Calculations on a pair made of interstitial O and an Al atom occupying a Ga lattice site in monoclinic gallia (charge +1, spin 1/2, on the Ga site with 6 O at a mean 2.00 Å, about C1 symmetry, nucleus: O with 1 O at 1.31 Å and 2 Ga at 2.06 Å, part of the defect, 1.31 Å from the atom with the most spin) with DD-PBE0 on HSE06 geometries yield a ¹⁷O A_iso of -44.1 MHz, an axial component of the ¹⁷O hyperfine tensor, (A∥ − A_iso)/2 of -76.0 MHz, a ¹⁷O quadrupolar coupling constant CQ of -13.3 MHz and a site spin magnetisation (Voronoi-cell integration) of 0.412 electrons. With r2SCAN on HSE06 geometries, we obtain for a Fe atom occupying a Ti lattice site in rutile titania (charge +2, spin 2, about Cs symmetry, nucleus: O with 3 Ti at 1.94 to 1.98 Å, 4.14 Å from the atom with the most spin, mean of 2 alike) (remark: in a test radical the isotropic part was over 25% off the all-electron value) a ¹⁷O A_iso of -1.16 MHz and an axial component of the ¹⁷O hyperfine tensor, (A∥ − A_iso)/2 of -1.12 MHz. With r2SCAN on HSE06 geometries, we obtain for a Cu atom occupying a Hf lattice site in monoclinic hafnium dioxide (charge -1, spin 1, about C1 symmetry, nucleus: O with 1 Cu at 1.92 Å and 2 Hf at 2.03 to 2.10 Å, 1.92 Å from the atom with the most spin, mean of 2 alike) (remark: the ground state is unsure; in a test radical the isotropic part was over 25% off the all-electron value) a ¹⁷O A_iso of -35.8 MHz and an axial component of the ¹⁷O hyperfine tensor, (A∥ − A_iso)/2 of -14.6 MHz. With r2SCAN on HSE06 geometries, we obtain for a pair made of a N atom occupying an O lattice site and a Li atom occupying a Zn lattice site in indium gallium zinc oxide (space group P2/m) (Ga and Zn ordered in rows, charge -1, spin 1/2, on the O site with 2 Ga and 2 Zn at a mean 2.03 Å, about Cs symmetry, nucleus: O with 2 Ga at 1.85 to 2.09 Å, 1 Zn at 1.95 Å and 1 Li at 1.99 Å, 2.78 Å from the atom with the most spin, mean of 2 alike) (remark: in a test radical the isotropic part was over 25% off the all-electron value) a ¹⁷O A_iso of -13.7 MHz and an axial component of the ¹⁷O hyperfine tensor, (A∥ − A_iso)/2 of -5.15 MHz. Calculations on a vacancy on the O sublattice in α-quartz silicon dioxide (charge +1, spin 1/2, about C1 symmetry, nucleus: O with 2 Si at 1.61 Å, 4.2 Å from the atom with the most spin, mean of 2 alike) with r2SCAN on HSE06 geometries (remark: this charge is never the stable one; in a test radical the isotropic part was over 25% off the all-electron value) yield a ¹⁷O A_iso of -4.02 MHz and an axial component of the ¹⁷O hyperfine tensor, (A∥ − A_iso)/2 of -0.38 MHz. With PBEsol on HSE06 geometries, we obtain for a vacancy on the O sublattice in hexagonal lanthanum(III) oxide (space group P3̄m1) (charge -2, spin 1, on the O site with 4 La at a mean 2.39 Å, about C3v symmetry, nucleus: O with 4 La at 2.34 to 2.43 Å, 4.64 Å from the atom with the most spin, mean of 3 alike) a ¹⁷O A_iso of -0.22 MHz, an axial component of the ¹⁷O hyperfine tensor, (A∥ − A_iso)/2 of -0.80 MHz, a ¹⁷O quadrupolar coupling constant CQ of -0.63 MHz and a site spin magnetisation (Voronoi-cell integration) of 0.032 electrons. Calculations on a vacancy on the Al sublattice in theta-aluminium oxide (charge +1, spin 1, on the Al site with 4 O at a mean 1.77 Å, about C1 symmetry, nucleus: O with 2 Al at 1.89 to 1.90 Å, with the most spin) with DD-PBE0 on HSE06 geometries (remark: the state is in doubt) yield a ¹⁷O A_iso of -26.5 MHz, an axial component of the ¹⁷O hyperfine tensor, (A∥ − A_iso)/2 of -67.7 MHz, a ¹⁷O quadrupolar coupling constant CQ of -15.8 MHz and a site spin magnetisation (Voronoi-cell integration) of 0.923 electrons. With DD-PBE0 on HSE06 geometries, we obtain for a P atom occupying a Si lattice site in hafnium orthosilicate (space group I4₁/amd) (charge 0, spin 1/2, about C2 symmetry, nucleus: O with 1 P at 1.60 Å and 2 Hf at 2.22 to 2.30 Å, 1.6 Å from the atom with the most spin, mean of 2 alike) (remark: this charge is never the stable one) a ¹⁷O A_iso of -18.6 MHz, an axial component of the ¹⁷O hyperfine tensor, (A∥ − A_iso)/2 of -4.19 MHz, a ¹⁷O quadrupolar coupling constant CQ of -5.97 MHz and a site spin magnetisation (Voronoi-cell integration) of 0.025 electrons.